[GGA-PBE] ordered PbS0.25Se0.25Te0.5 in Pmm2, orthorhombic, +0.8% isotropic strain within the (001) plane (remark: doubtful: the result may have an error that comes from the set-up or the analysis): conduction-band effective mass = 0.18 mₑ